Simulation summary

[r²SCAN+rVV10] wurtzite Al0.67Sc0.33N with Zn on 18.8% of the cation sites and compensating vacancies on 6.25% of the N sites, stress-free, one quasi-random Al23Sc16Zn9N45 cell: longitudinal sound speed along c at open circuit = 7.40 km/s
[r²SCAN+rVV10] Si28B24N54C8H10 model of amorphous SiBCN with 8 at.% hydrogen, reaction Si-N + H2 → Si-H + H-N of one molecule with one Si-N bond, at one 1.74 Å bond picked as typical, with the attacked Si bonded to 4 N, and the leaving N to 1 B and 2 Si at angles of 116° and 121° to the bond, in the product (remark: the glass is a bond-switching model; other bonds change too; the attacked bond doesn't fully break): distance from the attacked Si to the leaving N = 1.99 Å, distance from the attacked Si to the molecule's attacking H = 1.51 Å, distance from the molecule's attacking H to the transferred H = 3.26 Å, distance from the leaving N to the transferred H = 1.06 Å
[DFT (r2SCAN)] InAs: distance from In to As (the 4 nearest As) = 2.65 Å
[DD-PBE0] F on O's site in amorphous InGaZnO4 of low density (5.24 g/cm³), at an O site originally bonded to Ga at 1.82 Å, Zn at 1.90 Å, In at 2.11 Å (remark: a learned potential made the glass; not checked against measurements; one site in one model): reaction energy of filling the O vacancy (negative if favourable) (from ½F2, charge 0 when empty and +1 when filled, Fermi level at the conduction band minimum) = -3.69 eV, reaction energy of filling the O vacancy (negative if favourable) (from ½F2, charge +2 when empty and +1 when filled, Fermi level at the conduction band minimum) = -5.65 eV
[r²SCAN + spin-orbit coupling] C14 Laves phase Os2Lu (remark: not checked against measurements): squared Drude plasma energy (along a) = 7.51 eV², squared Drude plasma energy (along c) = 17.9 eV²
[transition-state theory with Eckart tunneling on ωB97M-V//ωB97X-D3(BJ)] gas-phase ligand exchange between BBr3 and Si2H6 to form BHBr2 and SiH3SiH2Br (remark: not checked against measurements): log10 of the reaction probability per collision (100 °C, high-pressure limit) = -15.6, log10 of the reaction probability per collision (200 °C, high-pressure limit) = -13.4, log10 of the reaction probability per collision (300 °C, high-pressure limit) = -11.9, log10 of the reaction probability per collision (400 °C, high-pressure limit) = -10.9
[optB88-vdW//rev-vdW-DF2] adlayer of Cp on Ru(0001), lateral cell area: 1.02 nm² (remark: not checked against measurements): mean formation energy per adsorbate (1.0 per nm², against CH4(g) and H2(g)) = 3.68 eV, mean formation energy per adsorbate (2.0 per nm², against CH4(g) and H2(g)) = 3.77 eV, mean formation energy per adsorbate (2.9 per nm², against CH4(g) and H2(g)) = 3.95 eV, mean formation energy per adsorbate (3.9 per nm², against CH4(g) and H2(g)) = 4.21 eV
[r²SCAN-D4//ωB97X-D3(BJ)] ionizing collision of an electron with a free TiH3(SH) molecule producing TiH2(SH) + H⁺ + 2e (remark: not checked against measurements): thermochemical threshold energy at 0 K = 16.03 eV
[r²SCAN+rVV10] rutile TiO2 with 4 Al for Ti and 2 O vacancies in 8 formula units, lowest arrangement found, stress-free, space group P1, the ideal rutile cell's axes a ≤ b (remark: not checked against measurements; the rutile cell is probably only metastable; undoped rutile TiO2 comes out much too soft; includes local shifts around the defects): mean polar displacement of Ti along a = 0.051 Å, mean polar displacement of Ti along b = 0.075 Å, mean polar displacement of Ti along c = 0.067 Å, ionic polarization from formal charges = 9.9 μC/cm²
[RPBE] Cu, vacancy-assisted diffusion of substitutional Nb on Cu sites, path: the lowest for long-range travel (remark: a rival form or path lies close; the same calculation in PBEsol missed its lab check): migration volume (positive if pressure raises the barrier) = 2.4 Å³, slope of the migration barrier with tensile biaxial strain in the (111) plane (minimum over orientations) = -35 meV/%, slope of the migration barrier with tensile biaxial strain in the (111) plane (maximum over orientations) = -14 meV/%, slope of the migration barrier with tensile strain under uniaxial stress along [100] (minimum over orientations) = -59 meV/%, slope of the migration barrier with tensile strain under uniaxial stress along [100] (maximum over orientations) = 35 meV/%
[HSE06 on r²SCAN geometries] SiC (polytype 3C, space group F-43m, dopant Bi, C-site dopant occupancy 3.7%, concentration 1.8×10²¹ cm⁻³), periodically repeated neutral dopants, lattice constants fixed at the undoped r2SCAN values, no SOC (remark: not checked against measurements): Fermi level above the conduction band edge (undoped host with as many electrons in jellium) = 0.745 eV
[RPBE + dilute-defect thermodynamics with r²SCAN vibrations] Ni3Si (Pm-3m), Si_i defect, near-⟨100⟩ Si-Ni split interstitial on the Ni site (remark: not checked against measurements; uses lower magnetic states in which it wasn't relaxed): log10 of the equilibrium concentration per lattice site at 400 °C (stoichiometric crystal) = -24.0, log10 of the equilibrium concentration per lattice site at 400 °C (0.2 at.% excess Ni) = -27.5, log10 of the equilibrium concentration per lattice site at 400 °C (0.2 at.% excess Si) = -20.6
[optB88-vdW//rev-vdW-DF2] *CH3Cl → *CH3 + *Cl over Co(0001) (remark: the same calculation in rev-vdW-DF2 missed its lab check): activation barrier from the adsorbed reactant = 0.49 eV, energy of the transition state relative to the gas-phase reactant = -0.02 eV
[scalar-relativistic r²SCAN] isolated neutral Al–Sc atom pair, lowest-lying state found, unrestricted orbitals: expectation value of S² (1.6 Å apart) = 0.00, expectation value of S² (1.8 Å apart) = 2.03, expectation value of S² (2 Å apart) = 2.06, expectation value of S² (2.2 Å apart) = 6.00, expectation value of S² (2.4 Å apart) = 2.59
[CCSD(T)//ωB97X-D3(BJ)] gas-phase dissociative electron attachment e⁻ + GeMe2Br2 → GeMeBr2⁻ + CH3 (remark: not checked against measurements): thermochemical threshold energy at 0 K = 0.33 eV
[RPBE] ZrAl3 (Pm-3m), Zr_i defect (remark: not checked against measurements): effective formation energy (stoichiometric crystal at 300 °C) = 3.15 eV
[r²SCAN with semicore states] amorphous In-Ga-Zn oxide (In:Ga:Zn = 3:1:2), O atom (bonded to 3 In at 2.04 to 2.13 Å), defect-free, quenched sample 6 (remark: such values missed their lab check; a learned potential made the glass): quadrupole coupling C_Q of ¹⁷O = 6.07 MHz
[DFT (r2SCAN)] an extra Cd atom in amorphous InGaZnO4, Fermi level at mid-gap (remark: not checked against measurements; a learned potential made the glass): most stable charge state = 2 e
[RPBE//rev-vdW-DF2] reaction AlCpI* → Al(Cp)* + I* on Al-terminated γ-TiAl(110) (remark: this method puts whole depositions too far uphill): reaction energy (each species adsorbed separately) = -0.08 eV
[HSE06 on r²SCAN+rVV10 geometries] a bilayer of α-In2Se3 (fourfold side up) on α-In2Se3 (fourfold side down) in AbBcA BaCcB stacking, under a vertical pressure of 1 GPa, sites lettered from the bottom, anions in capitals (remark: not checked against measurements; a layer's own planes slip at some shifts, so it may keep its form only by symmetry): mean electrostatic potential at the upper layer's atoms minus the lower's = 19.7 mV
[transition-state theory on optB88-vdW//r²SCAN+rVV10] bare W(110), reaction Ru(tmm)(CO)3 → C7H5O3Ru* + H* (by C-H scission; Ru(tmm)(CO)3 = tricarbonyl(trimethylenemethane)ruthenium) at a full inhibitor layer of butylphosphonic acid (bound by BuPO3H2 → PC4H10O3* + ½ H2; 5.4 per nm²), less one molecule per cell,, 1.48 nm² cell, gas at 10 Pa (remark: not checked against measurements; an unconfirmed saddle; assumes that the H is carried off; the reference layer relaxed to a lower form; with estimated vibrations): log10 of the net rate per site in s⁻¹, ignoring competing reactions (150 °C) = -18.2, log10 of the net rate per site in s⁻¹, ignoring competing reactions (250 °C) = -15.4, log10 of the net rate per site in s⁻¹, ignoring competing reactions (350 °C) = -13.4
[PBE0-D3(BJ)//ωB97X-D3(BJ)] gas-phase dipolar dissociation e⁻ + HfI → Hf⁺ + I⁻ + e⁻ (remark: not checked against measurements; an atom's spin-orbit lowering may be too small): thermochemical threshold energy at 0 K = 7.07 eV
[r²SCAN+rVV10] bare α-Al2O3(0001), reaction Al(OiPr)* + iPrOH(g) → Al(OiPr)2* + H* (on O) at a top Al atom (originally bonded to 3 O), 1.37 nm² cell (remark: not checked against measurements): reaction energy of the ligand's uptake = -2.78 eV
[HISS] three-coordinated Si defect (2 × N, 1 × O neighbors) near the interface of Si(001) with Si2N2O, 3.4 Å into the amorphous Si2N2O from interface 2, total charge 0, reaction: Si• + H2 → Si-H + H (remark: one path at one site in one model; the released atom ends up bonded, not free; an end point may not be fully relaxed; not checked against measurements): forward barrier = 0.80 eV